{"formula": "GaAs(100)-(2×2) with As–As dimers on top, one H per dimer", "case": "etch step *Ga + *AsH + HF(g) + NH3(g) → *Ga-F + *AsH-H + NH3(g) (HF splitting its H-F bond over Ga and AsH, with NH3 as the proton's relay), 1.28 nm² slab cell", "xc": "r²SCAN+rVV10", "remark": "not checked against measurements; a higher saddle may lie on the way; a lower path may exist; the saddle covers only a later part of the step", "activation barrier (from the adsorbed state) [eV]": 0.97, "transition-state energy (relative to the separated reactants) [eV]": -0.18}
{"formula": "MgZnO2, Pmc2₁ phase, with 6.25% of Zn replaced by Mo (1.3 × 10^21 cm^-3)", "case": "ordered alloy, periodic array of neutral dopants, at the undoped r2SCAN lattice, site symmetry 1", "xc": "r2SCAN", "remark": "the same calculation in HSE06 missed its lab check; another form is close in energy, and other methods may prefer it; dopant states pin the Fermi level, so the carrier count is an estimate", "change from spin-orbit coupling in the optical effective mass (undoped host with as many electrons in rigid bands) [%]": 0.0}
{"formula": "AgCl surface with (100) orientation", "case": "reaction Ag(py)* + Cl* → Ag vacancy + AgCl(py)(g) (py = pyridine) at a top Ag atom (originally bonded to 4 Cl), 1.81 nm² slab cell", "xc": "HSE06-D3(BJ)//r²SCAN+rVV10", "remark": "not checked against measurements; the whole slab distorted, so it may not be the real surface", "desorption energy of the etch product [eV]": 2.34}
{"formula": "amorphous In-Zn oxide (In:Zn = 1:1)", "case": "hydroxyl's O at interstitial H (charge +1)", "xc": "LAK on r²SCAN geometries", "remark": "such values missed their lab check; a learned potential made the glass; some sites aren't minima in HSE06; some sites include a lasting rearrangement of the glass", "size of the quadrupole coupling C_Q of ¹⁷O (mean over the 6 sites where it's bonded to 1 In and 2 Zn) [MHz]": 5.55, "size of the quadrupole coupling C_Q of ¹⁷O (mean over the 4 sites where it's bonded to 3 Zn) [MHz]": 4.36}
{"formula": "gas-phase dissociative ionization e⁻ + Hf(NMe2)3 → Hf(NMe2)2 + NMe2⁺ (rearranged) + 2 e⁻", "xc": "r²SCAN-D4//ωB97X-D3(BJ)", "remark": "not checked against measurements", "thermochemical threshold energy at 0 K [eV]": 9.91}
{"formula": "wurtzite AlN with Be on 12.5% of the cation sites and Ge on 12.5% of the cation sites", "case": "stress-free, one quasi-random Al36Be6Ge6N48 cell, uniform polarization reversal through the layered hexagonal structure", "xc": "r²SCAN+rVV10", "mean travel of the anions relative to the cations [Å]": 1.179, "effective charge of an anion over its travel [e]": -2.98}
{"formula": "silicon carbodiimide nitride", "sg": "Aea2, No. 41", "case": "antimony on the carbon site (SbC), μi = μi(pure element) for every species", "xc": "r²SCAN with HSE06 band edges", "remark": "not converged with the cell's size; not checked against measurements", "formation energy with Fermi level in mid gap [eV]": 3.00, "most stable charge with Fermi level in mid gap [e]": -1}
{"formula": "antipolar orthorhombic (Pbca) HfO2 with Ag on 6.25% of the cation sites and compensating vacancies on 4.69% of the O sites", "case": "stress-free, one quasi-random Hf30Ag2O61 cell", "xc": "r²SCAN+rVV10", "remark": "not checked against measurements", "energy relative to the polar Pca21 phase [meV per formula unit]": -15.4}
{"formula": "hydroxyl-terminated hexagonal La2O3(0001) with a surface OH density of 10.0 nm⁻²", "case": "F atom (bonded to Mo, and to La of the surface; accepting 2 H bonds from O) of intact adsorbed MoF6, coverage = 0.83/nm2", "xc": "r²SCAN on r²SCAN+rVV10 geometries", "remark": "one of several forms of this termination; the surface is metastable, as it has a lower form; a bond of the surface opens; a little less sure, as it converged slowly", "Bader charge of F (with the core hole, counting its charge) [e]": -0.02, "adsorbate's gain of Bader electrons with the core hole (which overstates the charge transfer)": 0.20}
{"formula": "AlCl3 adsorbed on an Al/Ni-terminated NiAl(110) slab already carrying 1.2 iPr-dad per nm²", "case": "1.64 nm² cell, iPr-dad: 1,4-diisopropyl-1,4-diazabutadiene", "xc": "RPBE//rev-vdW-DF2", "remark": "the same calculation in rev-vdW-DF2 missed its lab check on clean surfaces", "adsorption energy (negative if bound) [eV]": -0.61}
{"formula": "the gas-phase dissociative electron attachment e⁻ + WOCl4(AsH3) → WOCl4⁻ + AsH3", "xc": "CCSD(T)//ωB97X-D3(BJ)", "remark": "not checked against measurements; some of this molecule's thresholds have a large triples correction", "thermochemical threshold energy at 0 K [eV]": -3.39}
{"formula": "P-doped silica glass (PSG, atomic P/Si = 1/8, Si32P4O74 supercell)", "case": "reaction P-O + CH3OH → P-OCH3 + H-O of one molecule with one P-O bond, single site picked for low TS energy, d(P–O) = 1.58 Å, attacked P coordination 4 O, leaving O coordination 1 P + 1 Si, ∠P–O–Si = 137°", "xc": "PBE0-D3(BJ) on r²SCAN+rVV10 geometries", "remark": "the glass is a bond-switching model", "calculated gap of the cell at Γ (before the molecule comes) [eV]": 7.93, "calculated gap of the cell at Γ (with the molecule beside it, before it reacts) [eV]": 6.90, "calculated gap of the cell at Γ (in the product) [eV]": 8.03}
{"formula": "Zn-doped zinc-blende BeO (50% of cations replaced)", "case": "cell and ions relaxed to zero stress, single Be24Zn24O48 SQS cell", "xc": "HSE06 on r²SCAN+rVV10 geometries", "remark": "not checked against measurements", "highest filled level relative to the wurtzite phase's (aligned at the anions) [eV]": 0.02, "lowest empty level relative to the wurtzite phase's (aligned at the anions) [eV]": -0.09}
{"formula": "alpha-Al2O3", "sg": "R-3c", "case": "Ni on Al's site, charge 0, spin 1/2, about C1 symmetry, nucleus: Al with 6 O at 1.84 to 1.98 Å, 3.49 Å from the atom with the most spin", "xc": "PBEsol on HSE06 geometries", "quadrupole coupling eQVzz/h of ²⁷Al [MHz]": 2.27, "net spin on the atom (in its Voronoi cell) [electrons]": 0.003}
{"formula": "anatase (titania)", "case": "magnesium on the titanium site (MgTi), net spin moment: 1 μB for charge -1, 0 μB for charge -2", "xc": "DD-r²SCAN", "remark": "one charge is never the lowest (negative U); such values missed their lab check", "vertical emission energy if radiative (electron capture at charge -1) [eV]": 1.22}
{"formula": "gaseous GeCl3(NHMe)", "case": "name: trichloro(methylamino)germane", "xc": "CCSD(T)//ωB97X-D3(BJ)", "remark": "not checked against measurements", "vertical ionization energy [eV]": 9.94, "adiabatic ionization energy [eV]": 9.15, "adiabatic electron affinity [eV]": 1.31, "anion vertical detachment energy [eV]": 3.20}